DFT results

Crystal; Symmetry; Case; measured; Theory; Remark; Result
Ba3Nb4O12; Im-3m; Ca substituting for Ba, 1 in 6; -; PBEsol; doubtful; mean density of states in a window of roughly ±0.4 eV centred on EF 0.170 states/eV per atom
InAl5As5Sb; Pm; substitutional S on the As site (S_As) (site 2 of 5), sublattice concentration 1/20; -; r2SCAN; -; "calculated maximum bandgap in the neighbourhood of the Fermi energy 1.194 eV; calculated gap between the highest occupied and lowest unoccupied levels 0.000 eV"
MgY2S3; -; (100) slab, slab thickness ca. 8 Å, Miller indices {110} in the underlying cubic lattice, Dy substitution at the outermost Y positions; -; PBEsol; -; magnetic moment per atom 0.80 μB/atom
Ra2TeH2; I4/mmm; -; -; r2SCAN; doubtful; directional harmonic mean hole mass ⟨1/mh*⟩⁻¹ 5.236 m0
monoclinic GaTe; C2/m; two-dimensional (2D) nanosheet, 2L; GaTe (C2/m): ionisation energy 4.95 eV; rev-vdW-DF2; -; ionization energy 5.14 eV
RbHg2F5; Immm; neutral missing Hg atom (V_Hg), 32 atoms per supercell; -; r2SCAN+D3(BJ)-ATM; -; "total magnetization of the cell 2 μ_B; largest on-site spin moment 0.319 μ_B"
Hf3W3C4Si2; P3m1; -; -; PBEsol; -; "mean density of states in a window of roughly ±0.4 eV centred on EF 0.420 states/eV per atom; G_VRH 115.2 GPa; modulus of elasticity (Hill average) 297.6 GPa; C11 339.9 GPa; C12 162.7 GPa; C13 196.9 GPa"
K3LaBr6; R-3; substitutional Sr on the K site (Sr_K) (site 1 of 2), sublattice concentration 1/12; -; r2SCAN+rVV10; doubtful: the moment doesn't fit the electron count, so bands are partly filled on this k-mesh; "total magnetization of the cell 0.773 μ_B; largest on-site spin moment 0.193 μ_B"
ordered PbSe0.125S0.125Te0.75; P-1; -; -; r2SCAN; -; "ρ 7.958 g/cc; ⟨dNN⟩ 3.143 Å; a 7.863 Å; unit-cell edge length b 9.070 Å; cell parameter along the c axis 9.070 Å; mean S–neighbor distance (6 nearest neighbors) 3.065 Å"
Ca2LaN2; R-3m; neutral Ca vacancy, 35-atom cell, from the pure elements; -; r2SCAN+D3(BJ); -; formation enthalpy 2.95 eV
IrCoGa2; P4/mmm; -; -; HSE06; -; "mean density of states in a window of roughly ±0.2 eV centred on EF 0.203 states/eV per atom; DOS spin polarization near EF -7.00 %; largest on-site spin moment 1.319 μ_B"
LuCo2Ge2; I4/mmm; substitutional Ga on the Ge site (Ga_Ge), sublattice concentration 1/10; -; r2SCAN; -; mean density of states in a window of roughly ±0.4 eV centred on EF 0.520 states/eV per atom
Ta5Se2; I4/mmm; sheet, 1 layer; -; r2SCAN+D3(BJ); -; enthalpy of formation -0.38 eV per atom
RhTeS2; R-3m; -; -; SevenNet-l3i5 (machine-learned potential); -; enthalpy of formation -0.34 eV per atom
ordered Ga0.5Al0.5As0.25Sb0.75; Cm; neutral As on the Sb site (As_Sb) (site 5 of 6), 48 atoms per supercell; -; r2SCAN; -; "average outward displacement of the defect's nearest neighbors -0.141 Å; max. displacement of host atoms 0.167 Å"
Sc2Ga2GeO8; C2/m; neutral missing O atom (V_O) (next to 3 Ga and 1 Sc), 26 atoms per supercell, pure elements as reference; -; r2SCAN+rVV10; -; formation enthalpy 5.42 eV